crystal, symmetry, system, functional, remark, result
Nb13LiO33, "C2/m, #12", +2.25% shear strain between [100] and [010], PET-OMat-S+D3(BJ) (machine-learned potential), "doubtful: the cells may differ in a second way, such as a distortion that only some of them made, so their differences needn't come from the stated change", strain energy 0.296 meV/atom
AsTe, Fm-3m, +2.4% shear strain between [001] and [110], DFT (r2SCAN), "doubtful: the k-mesh, or the interpolation on it, may be too coarse", strain energy 0.253 meV/atom; shear component of the stress tensor 0.197 GPa
Ruddlesden–Popper bilayer strontium ruthenate, "I4/mmm, #139", "+2% biaxial strain in the (110) plane, other dimensions held", MACE-MPA-0 (machine-learned potential), -, strain energy 9.872 meV/atom; mean in-plane stress σ_∥ (positive = tensile) 5.559 GPa
Zr3Ba4S10, "I4/mmm, #139", +3% uniaxial strain along [110], DFT (PBEsol), -, strain energy 5.699 meV/atom; uniaxial stress σ (positive in tension) 2.377 GPa
LiCo2Zr2, "Immm, #71", "-3% uniaxial strain along [010], other dimensions held", MS2, -, strain energy 8.891 meV/atom; uniaxial stress σ (positive in tension) -6.225 GPa
CdLaCsTe3, "Cmcm, #63", -0.75% uniaxial strain along [100], PET-OMat-S (machine-learned potential), -, strain energy 0.260 meV/atom; uniaxial stress σ (positive in tension) -0.265 GPa
In2AlPAs2, Pm, +1% uniaxial strain along [001], MACE-MPA-0 (machine-learned potential), -, strain energy 0.813 meV/atom; uniaxial stress σ (positive in tension) 0.988 GPa
Pt2HfSe5Te, "P3m1, #156", +1.5% biaxial strain in the (0001) plane, r2SCAN+rVV10, -, strain energy 5.076 meV/atom; mean in-plane stress σ_∥ (positive = tensile) 2.217 GPa
HfMgN2, "P3m1, #156", -1.5% biaxial strain in the (11-20) plane, DFT (r2SCAN), -, strain energy 6.941 meV/atom; mean in-plane stress σ_∥ (positive = tensile) -6.116 GPa
Zn3Cu2PdSc2Hf, "Amm2, #38", "+1.5% biaxial strain in the (001) plane, other dimensions held", PET-OMat-S (machine-learned potential), -, strain energy 4.864 meV/atom; mean in-plane stress σ_∥ (positive = tensile) 3.041 GPa
HgCdS2, "R3m, #160", +0.75% biaxial strain in the (10-10) plane, DFT (r2SCAN), -, strain energy 0.667 meV/atom; mean in-plane stress σ_∥ (positive = tensile) 0.556 GPa
Al2Cd2SiGeO8F2, "C2, #5", -0.8% uniaxial strain along [010], DFT (PBEsol), -, strain energy 0.504 meV/atom; uniaxial stress σ (positive in tension) -1.849 GPa
In3GaTeS3, Pm, "+1% biaxial strain in the (001) plane, other dimensions held", DFT (r2SCAN), -, strain energy 0.695 meV/atom; mean in-plane stress σ_∥ (positive = tensile) 0.510 GPa
Au2InSb, "P4/mmm, #123", -0.5% uniaxial strain along [100], DFT (r2SCAN), "doubtful: the k-mesh, or the interpolation on it, may be too coarse", strain energy 0.082 meV/atom; uniaxial stress σ (positive in tension) -0.211 GPa
strontium pyroniobate, "Cmc21, #36", -1% uniaxial strain along [100], SevenNet-0 (machine-learned potential), -, strain energy 0.803 meV/atom; uniaxial stress σ (positive in tension) -1.759 GPa
Pd2Ge, "P4/nmm, #129", +1.2% biaxial strain in the (001) plane, PET-MAD-S 1.6 (machine-learned potential), -, strain energy 3.201 meV/atom; mean in-plane stress σ_∥ (positive = tensile) 2.711 GPa
SnBa2Te3, "C2/c, #15", +0.75% biaxial strain in the (001) plane, DFT (r2SCAN), -, strain energy 0.733 meV/atom; mean in-plane stress σ_∥ (positive = tensile) 0.432 GPa
Ir3MoTi2Hf2, "I-4m2, #119", +1% biaxial strain in the (001) plane, PET-MAD-S 1.6 (machine-learned potential), -, strain energy 3.020 meV/atom; mean in-plane stress σ_∥ (positive = tensile) 2.993 GPa
carbon disulfide, "Pa-3, #205", -1.6% biaxial strain in the (001) plane, rev-vdW-DF2, -, strain energy 0.509 meV/atom; mean in-plane stress σ_∥ (positive = tensile) -0.104 GPa
Mg2AsP7, "P1, #1", "-3% uniaxial strain along [001], other dimensions held", DFT (PBEsol), -, strain energy 7.538 meV/atom; uniaxial stress σ (positive in tension) -4.096 GPa
Pt3SSe5, P31m, +1% uniaxial strain along [11-20], HSE06+D3(BJ), doubtful: it relaxed to a cell whose proportions differ from the given one's by over 8%, strain energy 0.925 meV/atom; uniaxial stress σ (positive in tension) 1.552 GPa
niobium diarsenide, "C2/m, #12", -1.2% biaxial strain in the (001) plane, hybrid DFT (HSE06), -, strain energy 5.427 meV/atom; mean in-plane stress σ_∥ (positive = tensile) -3.980 GPa
Sn2CdZnCu4S8, "C2, #5", +2% biaxial strain in the (001) plane, DFT (PBEsol), -, strain energy 5.876 meV/atom; mean in-plane stress σ_∥ (positive = tensile) 2.429 GPa
SrBaGeS4, "P21/m, #11", -2.4% uniaxial strain along [100], MACE-MPA-0 (machine-learned potential), -, strain energy 1.678 meV/atom; uniaxial stress σ (positive in tension) -0.771 GPa